First-principles data

Q: What does DFT (PBEsol) give for Al$_8$Cu$_2$Co$_3$ (space group Cmmm) (remark: without LO-TO splitting)?
A: The highest Γ-point phonon frequency is 380 1/cm.

Q: What does DFT (PBEsol) give for Mo$_2$TiSiC$_4$ (space group P3m1) (remark: without LO-TO splitting)?
A: The highest Γ-point phonon frequency is 772 1/cm.

Task: estimate the SevenNet-0 (machine-learned potential) result for TiCo6Sn6 (space group P6/mmm) (remark: without LO-TO splitting).
Answer: highest Γ-point phonon frequency 292 1/cm

Q: What does SevenNet-0 (machine-learned potential) give for Ti2MnFe (space group P4/mmm) (remark: without LO-TO splitting)?
A: The highest Γ-point phonon frequency is 288 1/cm.

Q: What does PET-OMat-S (machine-learned potential) give for RhIr$_2$Fe (space group I4/mmm) (remark: without LO-TO splitting)?
A: The highest Γ-point phonon frequency is 241 1/cm.

Q: What does DFT (PBEsol) give for TiHfSi$_4$ (space group F222) (remark: without LO-TO splitting)?
A: The highest Γ-point phonon frequency is 405 1/cm.

Q: What does DFT (PBEsol) give for SrMgPd (space group Pnma) (remark: without LO-TO splitting)?
A: The highest Γ-point phonon frequency is 228 1/cm.

Q: What does SevenNet-0 (machine-learned potential) give for CdPbOCl$_2$ (space group P2$_1$/c) (remark: without LO-TO splitting)?
A: The highest Γ-point phonon frequency is 465 1/cm.

Q: What does DFT (PBEsol) give for Al$_4$InP$_3$Sb$_2$ (space group R3m) (remark: without LO-TO splitting)?
A: The highest Γ-point phonon frequency is 443 1/cm.

Q: What does PET-OMAD-S (machine-learned potential) give for Cu$_8$Ir (space group I4/mmm) (remark: without LO-TO splitting)?
A: The highest Γ-point phonon frequency is 239 1/cm.

Q: What does PET-OMAD-S (machine-learned potential) give for TlPbRbBr$_6$ (space group P312) (remark: without LO-TO splitting)?
A: The highest Γ-point phonon frequency is 144 1/cm.

Q: What does DFT (PBEsol) give for AuV$_8$ (space group I4/mmm) (remark: without LO-TO splitting)?
A: The highest Γ-point phonon frequency is 342 1/cm.

Task: estimate the DFT (PBEsol) result for Cd$_4$MgSe$_2$Te$_3$ (space group Cm) (remark: without LO-TO splitting).
Answer: highest Γ-point phonon frequency 280 1/cm

Task: estimate the SG4 result for SrLi$_2$AsH (space group Cmcm) (remark: without LO-TO splitting).
Answer: highest Γ-point phonon frequency 1052 1/cm

Q: What does DFT (PBEsol) give for Sn$_2$Au$_5$Sb$_2$ (space group C2/m) (remark: without LO-TO splitting)?
A: The highest Γ-point phonon frequency is 142 1/cm.

Task: estimate the DFT (PBEsol) result for HfTi3Pd2 (space group P4mm) (remark: without LO-TO splitting).
Answer: highest Γ-point phonon frequency 303 1/cm

Task: estimate the r2SCAN meta-GGA result for Mn$_6$CN$_2$ (space group P$\bar{3}$1m) (remark: doubtful; without LO-TO splitting).
Answer: highest Γ-point phonon frequency 577 1/cm

Q: What does PET-OMAD-S (machine-learned potential) give for Al$_3$CuPt$_4$ (space group Fmmm) (remark: without LO-TO splitting)?
A: The highest Γ-point phonon frequency is 347 1/cm.

Q: What does DFT (PBEsol) give for CuAg$_8$ (space group R$\bar{3}$) (remark: without LO-TO splitting)?
A: The highest Γ-point phonon frequency is 178 1/cm.

Q: What does MACE-MPA-0 (machine-learned potential) give for Sn$_2$Ga$_3$AgCa$_3$ (space group P$\bar{6}$2m) (remark: without LO-TO splitting)?
A: The highest Γ-point phonon frequency is 182 1/cm.

Task: estimate the DFT (PBEsol) result for Pt$_7$ZrGe$_2$ (space group I4/mmm) (remark: without LO-TO splitting).
Answer: highest Γ-point phonon frequency 261 1/cm

Task: estimate the rVV10 result for Ge2SbS3 (space group P21/m) (remark: without LO-TO splitting).
Answer: highest Γ-point phonon frequency 340 1/cm

Q: What does DFT (PBEsol) give for AgAsO3 (space group C2/m) (remark: without LO-TO splitting)?
A: The highest Γ-point phonon frequency is 709 1/cm.

Task: estimate the rVV10 result for OsTlOCl4 (space group C2/m) (remark: without LO-TO splitting).
Answer: highest Γ-point phonon frequency 734 1/cm

Q: What does DFT (PBEsol) give for Pd$_2$Pt$_3$Fe$_5$ (space group P4/mmm) (remark: without LO-TO splitting)?
A: The highest Γ-point phonon frequency is 265 1/cm.

Task: estimate the SevenNet-l3i5 (machine-learned potential) result for IrFe$_5$ (space group Cmmm) (remark: without LO-TO splitting).
Answer: highest Γ-point phonon frequency 322 1/cm

Task: estimate the PET-OMat-S (machine-learned potential) result for V3PtN (space group C2/m) (remark: without LO-TO splitting).
Answer: highest Γ-point phonon frequency 640 1/cm

Task: estimate the DFT (PBEsol) result for Ca$_2$SrTe$_3$ (space group Immm) (remark: without LO-TO splitting).
Answer: highest Γ-point phonon frequency 181 1/cm

Q: What does DFT (PBEsol) give for Ba2MgAu (space group R3m) (remark: without LO-TO splitting)?
A: The highest Γ-point phonon frequency is 238 1/cm.

Q: What does PET-OMAD-S (machine-learned potential) give for IrSc$_2$Mg (space group P4/mmm) (remark: doubtful: it relaxed to a cell whose proportions differ from the given one's by over 8%; without LO-TO splitting)?
A: The highest Γ-point phonon frequency is 250 1/cm.

Q: What does DFT (PBEsol) give for Al$_2$CuPt$_2$Ti (space group P2/m) (remark: without LO-TO splitting)?
A: The highest Γ-point phonon frequency is 442 1/cm.

Q: What does PET-OMat-S (machine-learned potential) give for AgCuSnTe3 (space group P21/m) (remark: without LO-TO splitting)?
A: The highest Γ-point phonon frequency is 189 1/cm.